Crystal & Case & Theory & Remark & Result \\
\hline
gas-phase silylation Si(CH3)3(N(CH3)2) + SiH4 → CH3Si(CH3)2SiH3 + HN(CH3)2 & - & PW6B95-D3(BJ)//ωB97X-D3(BJ) & not checked against measurements & activation enthalpy at 298 K relative to the separated reactants on the singlet surface 181.0 kJ mol⁻¹ \\
gas-phase reaction P(NEt2)3 → PH(NEt2)2 + EtN=CHMe & - & ωB97M-V//PBE0-D3(BJ) & not checked against measurements & ΔH^‡(298 K), single step 267.2 kJ mol⁻¹; one-step free-energy barrier, ΔG‡, at T = 298 K and p = 1 bar 267 kJ mol⁻¹; one-step free-energy barrier, ΔG‡, at T = 500 K and p = 1 bar 266 kJ mol⁻¹; one-step free-energy barrier, ΔG‡, at T = 700 K and p = 1 bar 265 kJ mol⁻¹ \\
gas-phase formation of SiCl$_{3}$OH and HCl from SiCl$_{4}$ and H$_{2}$O by protonolysis & - & CCSD(T)//ωB97X-D3(BJ) & the same calculation in ωB97M-V missed its lab check on activation energies & activation enthalpy at 298 K relative to the separated reactants on the singlet surface 95.8 kJ mol⁻¹ \\
the gas-phase reaction CoCl2(tmeda) + SiH4 → CoHCl(tmeda) + SiH3Cl & tmeda: tetramethylethylenediamine & PBE0-D3(BJ) & not checked against measurements; oxidative addition wasn't searched & single-step enthalpy of the transition state relative to separated reactants at 298 K 99.7 kJ mol⁻¹; entropy change from separated reactants to the transition state of one step (298 K, 1 bar) -156 J/(mol K) \\
the gas-phase reaction Ru(C2H5)Cp(CO) + Si(OH)2(OSiH3)2 → RuH(OSi(OH)(OSiH3)2)(C2H5)Cp(CO) & second reactant: a molecular model of a geminal silanol; surface modeled: silica & PW6B95-D3(BJ)//ωB97X-D3(BJ) & not checked against measurements & activation enthalpy at 298 K relative to the separated reactants on the singlet surface 67.6 kJ mol⁻¹ \\
gas-phase reaction Hf(N(CH3)2)4 + Si(NH2)4 → Hf(NHSi(NH2)3)(N(CH3)2)3 + HN(CH3)2 & second reactant: a molecular model of an amino group; surface modeled: silicon nitride & PW6B95-D3(BJ)//ωB97X-D3(BJ) & not checked against measurements; another of the model's groups binds in the highest saddle, which may lie too low & activation enthalpy at 298 K relative to the separated reactants on the singlet surface -31.6 kJ mol⁻¹ \\
gas-phase protolysis WH2Cp2 + HCl → WH2CpCl + CpH & - & r2SCAN-D4//ωB97X-D3(BJ) & the same calculation in ωB97M-V missed its lab check on activation energies; the saddle lies below the separated products; a far lower saddle may exist & activation enthalpy at 298 K relative to the separated reactants on the singlet surface 92.4 kJ mol⁻¹ \\
the gas-phase oxidative addition Ir(EtCp) + NH3 → IrH(EtCp)(NH2) & - & PW6B95-D3(BJ)//ωB97X-D3(BJ) & the same calculation in ωB97M-V missed its lab check on activation energies; strong spin-orbit coupling is left out & activation enthalpy at 298 K relative to the separated reactants on the singlet surface -79.1 kJ mol⁻¹ \\